Simulation summary

Q: What does rev-vdW-DF2 give for a parallel bilayer of H-MoTe2 in AbA AbA stacking (out-of-plane pressure of 0.5 GPa, stacking labeled bottom to top, anions in uppercase) (remark: not checked against measurements; sensitive to the choice of valence shells)?
A: The ΔE (ΔH under pressure) vs. AbA BcB stacking is 116.03 meV per unit cell and the spacing of the atomic planes bounding the van der Waals gap is 4.074 Å.

Q: What does PBEsol give for randomly distributed Ni vacancies in orthorhombic Ni$_{2}$Si in Pnma (concentration 18% on the nickel sublattice, 12.0 per 100 sites overall)?
A: The RMS atomic displacement from lattice sites is 0.18 Å and the largest principal strain against the perfect crystal at equal volume (in any cell, uncertain by up to 2 points) is 2.4 %.

Task: estimate the transition-state theory on r2SCAN+rVV10 result for the reaction [C11H19O2]* + HfCp(NMe2)3 → NMe2* + [C11H19O2]Hf(C5H5)(NMe2)2 (HfCp(NMe2)3 = (cyclopentadienyl)tris(dimethylamido)hafnium) at a full inhibitor layer of 2,2,6,6-tetramethyl-3,5-heptanedione (enol) (bound by Hthd + NH2* → C11H19O2* + NH3; 1.7 per nm²) on amorphous Si$_{3}$N$_{4}$ film surface with NH$_{2}$ and NH site densities of 4.3 and 4.3 nm⁻², respectively (cell footprint 1.16 nm², gas pressure set to 10 Pa) (remark: not checked against measurements; from a constrained structure, not a true saddle; its edge-sharing tetrahedra may be unusually reactive; one patch of a glass that a learned potential made; the final products' energy is unknown; the slab has a lower form; with estimated vibrations).
Answer: lg(r$_{net}$ / s⁻¹) per site, competing pathways excluded, T = 150 °C -86.5, lg(r$_{net}$ / s⁻¹) per site, competing pathways excluded, T = 250 °C -70.8 and lg(r$_{net}$ / s⁻¹) per site, competing pathways excluded, T = 350 °C -60.1

Q: What does r2SCAN+rVV10//rev-vdW-DF2 give for the dissociation of adsorbed BH$_{3}$ into adsorbed BH$_{2}$ and H on Ni(111) (remark: not checked against measurements)?
A: The surface reaction energy ΔE, each adsorbate in its own cell is 0.09 eV.

Q: What does ωB97M-V/C-PCM//B3LYP-D4 give for P–O bond cleavage in PO(OH)$_{2}$-OPO(OH)$_{2}$ (a cluster model of phosphosilicate glass) by OH⁻ in aqueous solution (dissociative reaction path, 1 M etchant, 3 added explicit waters) (remark: this method missed its lab check)?
A: The ΔG‡ at 25 °C (maximum rise in G from the reactants or any prior minimum) is 103.6 kJ mol⁻¹ and the log10 of the Eyring rate constant per bond (s⁻¹) at 25 °C and 1 M etchant is -5.4.

Q: What does r2SCAN give for molybdenum interstitial in amorphous La$_{2}$O$_{3}$ (defect charge +4, E$_{F}$ at mid-gap, mean over cells (lowest-energy site in each)) (remark: not checked against measurements; a learned potential made the glass; the glass settled further in some cells)?
A: The solution energy relative to bulk Mo is -0.02 eV and the solution energy relative to an isolated Mo atom is -5.64 eV.

Task: estimate the PBEsol on HSE06 geometries result for Mg on Si's site in 4H-SiC in P63mc (4H polytype, charge -1, spin 1/2, on the quasi-cubic site of Si, about Cs symmetry, nucleus: Si with 4 C at 1.86 to 1.89 Å, 1.86 Å from the atom with the most spin) (remark: a mean over unlike nuclei or directions).
Answer: Voronoi atomic spin population ρ 0.008 electrons

Task: estimate the ωB97M-V//ωB97X-D3(BJ) result for the gas-phase dissociative electron attachment e⁻ + GaMe3(SMe2) → GaMe2(SMe2) + CH3⁻ (remark: not checked against measurements).
Answer: thermochemical threshold E$_{th}$(0 K) 3.25 eV

Q: What does scalar-relativistic ωB97M-V give for an isolated pair of neutral Li and Ar atoms (lowest electronic state found, classical scattering by the repulsive part of the potential, by centre-of-mass energy) (remark: not checked against measurements)?
A: The momentum-transfer cross section at 100 eV is 1.68 Å², the momentum-transfer cross section at 300 eV is 0.737 Å², the momentum-transfer cross section at 1000 eV is 0.273 Å² and the momentum-transfer cross section at 3000 eV is 0.0870 Å².

Q: What does HSE06 give for wurtzite GaN alloyed with Ca and Ta at 33.3% and 16.7% of the cation sites, respectively (cell and ions relaxed to zero stress, single Ga$_{24}$Ca$_{16}$Ta$_{8}$N$_{48}$ SQS cell) (remark: not checked against measurements; functionals disagree widely)?
A: The electromechanical coupling factor kt² is 0.2 %.

Task: estimate the r2SCAN+rVV10 result for a freestanding HfO$_{2}$ membrane with (011) faces and 8 cation layers, derived from the polar oIII polymorph (Pca2_1) ([001] polar axis, 1×2 in-plane cell, 3 F⁻ per 74 Å² cell added to the positive side, each paired with one F replacing O on the negative side) (remark: not checked against measurements; it may have no barrier to the lower form; only metastable).
Answer: ECoN in cation layer 1 (numbered from the positive face of the polarization) 5.6, ECoN in cation layer 2 (numbered from the positive face of the polarization) 6.8, ECoN in cation layer 3 (numbered from the positive face of the polarization) 6.8, ECoN in cation layer 4 (numbered from the positive face of the polarization) 6.9, ECoN in cation layer 5 (numbered from the positive face of the polarization) 6.8 and ECoN in cation layer 6 (numbered from the positive face of the polarization) 6.6

Task: estimate the rev-vdW-DF2 result for the reaction HCN* → CH* + N* on Ir(111) precovered with 3.9 C per nm² (1.03 nm² cell) (remark: not checked against measurements; the search may have missed a lower arrangement of the layer).
Answer: surface reaction energy ΔE, each adsorbate in its own cell -0.24 eV

Task: estimate the harmonic transition-state theory on RPBE//rev-vdW-DF2 result for the elementary step SiH$_{3}$N(C(CH$_{3}$)(NCH$_{3}$))(CH$_{3}$)* → SiH$_{2}$N(C(CH$_{3}$)(NCH$_{3}$))(CH$_{3}$)* + H* on CoSi(100) with mixed Co/Si termination (remark: it probably has a faster way to split).
Answer: log₁₀ of the forward rate constant k$_{f}$ (s⁻¹) at 200 °C 12.9, log₁₀ of the forward rate constant k$_{f}$ (s⁻¹) at 300 °C 13.0, log₁₀ of the forward rate constant k$_{f}$ (s⁻¹) at 400 °C 13.0, log10 of the reverse rate constant in s⁻¹ at 300 °C, per site at unit coverages 11.1 and common logarithm of the reaction probability per molecule striking the surface from the gas at 300 °C 0.0

Q: What does r2SCAN give for an In atom (bonded to 6 O; 3.48 Å from the defect) at interstitial H (charge -1; as a hydroxyl; nearest metals In at 2.5 Å, In at 2.6 Å, In at 2.6 Å, In at 2.7 Å and In at 3.0 Å) in amorphous indium zinc oxide with an atomic In:Zn ratio of 5:1 (remark: such values missed their lab check, which had only other elements; a learned potential made the glass; it may ionize in a larger cell; metals trap two of the electrons, and in HSE06 such forms are almost never as stable as charge +1; includes a lasting rearrangement of the glass)?
A: The nuclear quadrupole interaction constant C_Q(¹¹⁵In) is 277 MHz and the quadrupolar asymmetry parameter η$_{Q}$ is 0.62.

Q: What does HSE06-D3(BJ)//r2SCAN+rVV10 give for the etch step (*O)3Si(OH) + HBr(g) → (*O)3SiBr + H2O(g) (HBr replacing OH) on amorphous SiO2 with 4.1 OH per nm² (at a site where one Si atom starts bonded to O at 1.59, O at 1.61, O at 1.64, O at 1.65 Å, 1.45 nm² cell) (remark: not checked against measurements; one patch of a glass that a learned potential made; one site of one small amorphous model; the surface is metastable, as it has a lower form)?
A: The initial-state adsorption energy E$_{ads}$ (negative values indicate binding) is -0.48 eV, the ΔE (separated reactants → separated products) is 0.55 eV, the energy of reaction from the isolated reactants to the adsorbed products, without desorption is 0.31 eV and the reaction energy of the product desorption step is 0.23 eV.

Q: What does HSE06 give for Mn on the Ga site in wurtzite GaN in P6$_{3}$mc (charge 0, spin 2, about C3v symmetry, nucleus: Ga with 4 N at 1.95 to 1.96 Å, 3.17 Å from the atom with the most spin, mean of 3 alike)?
A: The ⁶⁹Ga nuclear quadrupole coupling eQV_zz/h is 3.47 MHz, the electric field gradient asymmetry parameter is 0.18, the Voronoi atomic spin population ρ is 0.003 electrons and the local s-channel spin population (PAW-sphere projection) is 0.001 electrons.

Task: estimate the r2SCAN+rVV10 result for polar orthorhombic (Pca21) Hf$_{0.5}$Zr$_{0.5}$O$_{2}$ with Gd on 6.25% of the cation sites and compensating vacancies on 1.56% of the O sites ((111) thin film, in-plane biaxial strain +2%, one Hf$_{15}$Zr$_{15}$Gd$_{2}$O$_{63}$ quasirandom supercell, homogeneous ferroelectric switching along the Pbcm path in which O²⁻ penetrates the cation planes) (remark: this method missed its lab check; real films switch at far lower fields).
Answer: E$_{c}$ (intrinsic, max. path slope, forward) 18.6 MV/cm and E$_{c}$,int from the path's maximum slope, backward direction 17.0 MV/cm

Task: estimate the HSE06 result for interstitial Zn in GaAl7N8 in Cm (an ordered alloy).
Answer: d$_{min}$(Zn–N), q = +2 1.89 Å, d$_{min}$(Zn–N), q = 0 1.95 Å and d$_{min}$(Zn–N), q = -2 1.90 Å

Task: estimate the rev-vdW-DF2 result for a single carbon atom substituted into the molybdenum lattice 2.5 Å beneath the (111) face (structural relaxation displaces carbon from the site) (remark: metastable, as a structure with a displaced host atom lies over 1 eV lower).
Answer: vertical position of C above the clean surface's outermost atoms -1.74 Å, off-centre displacement of the carbon atom 1.34 Å, nearest C–Mo separation 1.96 Å, partial charge on C from Bader analysis -1.19 e and max. host atom displacement 0.42 Å

Task: estimate the r2SCAN result for cleavage along the (311) plane of cubic Al in Fm$\bar{3}$m (cleaved between atomic layers spaced 1.20 Å apart).
Answer: rigid-body separation energy E$_{sep}$ at a crack opening of 1.4 Å 1.562 J m-2, rigid-body separation energy E$_{sep}$ at a crack opening of 1.9 Å 1.870 J m-2, rigid-body separation energy E$_{sep}$ at a crack opening of 2.6 Å 2.104 J m-2, rigid-body separation energy E$_{sep}$ at a crack opening of 3.6 Å 2.246 J m-2 and decohesion energy for complete rigid separation 2.303 J m-2

Q: What does PBEsol give for polar orthorhombic (Pca21) ZrO$_{2}$ with Fe on 6.25% of the cation sites and compensating vacancies on 1.56% of the O sites (zero stress, one Zr$_{30}$Fe$_{2}$O$_{63}$ SQS supercell, coherent switching path through the t-phase) (remark: the same calculation in r2SCAN+rVV10 missed its lab check; real films switch at far lower fields)?
A: The E$_{c}$ (intrinsic, max. path slope, forward) is 6.6 MV/cm and the E$_{c}$,int from the path's maximum slope, backward direction is 4.5 MV/cm.

Task: estimate the B2GP-PLYP-D3(BJ)//ωB97X-D3(BJ) result for the gas-phase ion-pair formation e⁻ + SnMeBr3 → SnMeBr2⁺ + Br⁻ + e⁻ (remark: not checked against measurements).
Answer: thermochemical threshold E$_{th}$(0 K) 7.50 eV

Q: What does B2GP-PLYP-D3(BJ)//ωB97X-D3(BJ) give for the reaction In(O)H(g) → InO(g) + H(g) (remark: not checked against measurements)?
A: The ΔE$_{diss}$(0 K) is 2.51 eV.

Task: estimate the DD-r2SCAN result for an As vacancy in zinc blende AlAs in F$\bar{4}$3m (ground-state structure at each charge state q) (remark: not checked against measurements).
Answer: trace of the relaxation volume tensor for q = +3, E$_{F}$ at the VBM 18.5 Å3, relaxation volume of the defect with charge +3, electron chemical potential at the CBM 9.8 Å3, ∂E^f/∂ε$_{biax}$, (001) plane, tensile ε > 0, q = +3, E$_{F}$ = VBM -95 meV/% and strain derivative of the defect formation energy under uniaxial tension along [110], charge state +3, Fermi level at the VBM -47 meV/%

Q: What does r2SCAN+rVV10 give for HCl adsorbed on AlN(0001), with OH on three in four of the top Al atoms and H2O on the rest (coverage 1.00 per nm², intact) (remark: the slab has an unscreened polarization field; the surface is metastable, as it has a lower form; at best metastable, as a reacted form is lower in r2SCAN+rVV10)?
A: The adsorbate charge state from Bader charge analysis (net charge, electron gain negative) is -0.02 e and the adsorption-induced vacuum level shift is 0.42 eV.

Q: What does PBE0-D3(BJ)/SMD//B3LYP-D4 give for the aqueous cleavage of the Si-H bond of Si(NH2)3-H (a cluster model of hydrogen-rich nitride or polysilazane) by water (extra explicit H2O: 3, medium: pure water, path: associative, not the lowest found) (remark: this method missed its lab check)?
A: The ΔG‡ at 25 °C (maximum rise in G from the reactants or any prior minimum) is 95.3 kJ mol⁻¹.

Task: estimate the HISS result for O_i near the interfaces of the HfO$_{2}$/SiO$_{2}$/Si(001) stack (0.6 Å from interface 1 into the Si, upper Si(001)–SiO$_{2}$ interface, q = 0: bonded to 2 Si, q = -2: bonded to 2 Si) (remark: one site in one model; not converged with the cell's size; the same calculation in HSE06 missed its lab check).
Answer: U_eff (q = -1) -3.79 eV

Task: estimate the HSE06-D3//r2SCAN+rVV10 result for H$_{2}$S adsorbed on bare rutile-phase TiO$_{2}$(110) (0.87 intact molecules per nm²) (remark: not checked against measurements; depends on the slab's thickness).
Answer: adsorption energy (negative if bound) -0.90 eV

Q: What does binary-encounter-Bethe (BEB) theory on Hartree-Fock orbitals with an ωB97M-V threshold give for gaseous 1,3-C4F6 (name: hexafluoro-1,3-butadiene) (remark: not checked against measurements; its ionization threshold is unsure)?
A: The Maxwellian EII rate coefficient at kT_e = 2 eV is 1.1e-16 m³/s, the Maxwellian EII rate coefficient at kT_e = 3 eV is 9.3e-16 m³/s, the Maxwellian EII rate coefficient at kT_e = 5 eV is 6.8e-15 m³/s and the Maxwellian EII rate coefficient at kT_e = 10 eV is 4.6e-14 m³/s.

Q: What does r2SCAN + dilute-defect thermodynamics give for orthorhombic Al$_{2}$Ti in Cmmm (0.2 at.% off stoichiometry on the Al-rich side, lattice constants a < b) (remark: this method missed its lab check on diffusion in compounds; a lower path may exist; uses lower magnetic states in which it wasn't relaxed)?
A: The apparent activation energy for diffusion parallel to c by the Ti vacancy mechanism at 300 °C, formation and migration energies combined is 4.08 eV and the effective activation energy for divacancy-mediated diffusion along the c axis at 300 °C (formation + migration) is 4.47 eV.

Q: What does r2SCAN give for an O atom (bonded to 2 In and 2 Zn; 3.55 Å from the defect) at interstitial H (charge +1; as a hydroxyl; nearest metals Zn at 2.5 Å, Ga at 2.7 Å, In at 2.8 Å, Zn at 2.9 Å and Zn at 3.0 Å) in amorphous InGaZnO4 of low density (5.53 g/cm³) (remark: such values missed their lab check; a learned potential made the glass)?
A: The ¹⁷O quadrupole coupling constant (C_Q) is 1.25 MHz and the quadrupolar asymmetry parameter η$_{Q}$ is 0.89.

Task: estimate the rev-vdW-DF2 result for the formation of one gas-phase Cd$_{2}$I$_{4}$ molecule from 2 formula units of solid CdI$_{2}$ (layered structure, space group P-3m1, 1 formula unit per primitive cell) (remark: this method missed its lab check on differences between like compounds; probably too high, as the crystal has no thermal expansion or disorder).
Answer: solid-to-vapor entropy change at 1 bar and 298 K 224 J/(mol K)